When HfTiV2N4 (Pmm2, No. 25) is calculated with DFT (r2SCAN), the longest distance from Ti to its first shell of neighbours is 2.210 Å.

When TiSiGe (P2/c) (-1.5% biaxial strain in the (010) plane) is calculated with DFT (r2SCAN), the longest distance from Ti to its first shell of neighbours is 3.240 Å and the strain normal to the (010) plane is 0.477 %.

When HfTi7O16 (P1, No. 1) (-2% strain applied along the [001] axis) is calculated with DFT (r2SCAN), the longest distance from Ti to its first shell of neighbours is 2.091 Å and the mean transverse strain is 0.748 %.

When Ti2CuAl (Pmmm, No. 47) (at a pressure of 4 GPa) is calculated with DFT (r2SCAN), the longest distance from Ti to its first shell of neighbours is 2.839 Å and the change in volume is -2.916 %.

We ran DFT (r2SCAN) on Ti2NbCo4Ge4 (Immm, No. 71) (under biaxial strain of -0.75% in the (010) plane) and found that its longest distance from Ti to its first shell of neighbours is 2.749 Å and its strain normal to the (010) plane is 0.588 %.

When Na2ScTiO4 (P2/m) (+2.4% biaxial strain in the (001) plane) is calculated with DFT (r2SCAN), the longest distance from Ti to its first shell of neighbours is 2.117 Å and the strain normal to the (001) plane is -1.559 %.

We ran r²SCAN+D3(BJ) on TiOCl (Pmmn) and found that its longest distance from Ti to its first shell of neighbours is 2.071 Å.

When TaTiCo6 (Pmm2, No. 25) is calculated with DFT (PBEsol), the longest distance from Ti to its first shell of neighbours is 2.624 Å.

When WTi2IrO8 (Cmm2, No. 35) (at a pressure of 15 GPa) is calculated with DFT (r2SCAN), the longest distance from Ti to its first shell of neighbours is 2.018 Å and the change in volume is -5.118 %.

When TiPt3Al5 (Imm2, No. 44) (+2% strain applied along the [100] axis) is calculated with DFT (r2SCAN), the longest distance from Ti to its first shell of neighbours is 2.586 Å and the mean transverse strain is -0.625 %.

We ran DFT (r2SCAN) on orthorhombic Ti3Sn (under biaxial strain of -3% in the (001) plane) and found that its longest distance from Ti to its first shell of neighbours is 2.970 Å and its strain normal to the (001) plane is 1.923 %.

We ran DFT (r2SCAN) on TiNi5 (Cmmm, No. 65) (under biaxial strain of -0.75% in the (001) plane) and found that its longest distance from Ti to its first shell of neighbours is 2.534 Å and its strain normal to the (001) plane is 0.924 %.

When Ta3W3Ti2 (Immm, No. 71) (at a pressure of 12 GPa) is calculated with DFT (r2SCAN), the longest distance from Ti to its first shell of neighbours is 3.241 Å and the change in volume is -5.124 %.

When TiSn3O8 (Immm) (+2% biaxial strain in the (001) plane) is calculated with hybrid DFT (HSE06), the longest distance from Ti to its first shell of neighbours is 2.045 Å and the strain normal to the (001) plane is -0.767 %.

We ran r²SCAN+D3(BJ) on TiPt2S5Se (Cm) (-0.75% uniaxial strain along [100]) and found that its longest distance from Ti to its first shell of neighbours is 2.608 Å and its mean transverse strain is 0.136 %.

We ran DFT (r2SCAN) on Ti2W5 (C2/m, No. 12) (+1.6% strain applied along the [010] axis) and found that its longest distance from Ti to its first shell of neighbours is 3.224 Å and its mean transverse strain is -0.478 %.

We ran r²SCAN+rVV10 on TiSn3S4Se4 (Pm) (+3% uniaxial strain along [010]) and found that its longest distance from Ti to its first shell of neighbours is 2.665 Å and its mean transverse strain is -0.831 %.

When HfTi4N5 (Immm, No. 71) (-0.5% strain applied along the [010] axis) is calculated with DFT (r2SCAN), the longest distance from Ti to its first shell of neighbours is 2.206 Å and the mean transverse strain is 0.089 %.

We ran r²SCAN+D3(BJ) on TiSn3SSe7 (Pm, No. 6) (under biaxial strain of -2.4% in the (001) plane) and found that its longest distance from Ti to its first shell of neighbours is 2.637 Å and its strain normal to the (001) plane is 2.319 %.

When Hf3TiN2 (Amm2, No. 38) (under biaxial strain of +1% in the (001) plane) is calculated with DFT (r2SCAN), the longest distance from Ti to its first shell of neighbours is 2.117 Å and the strain normal to the (001) plane is -0.576 %.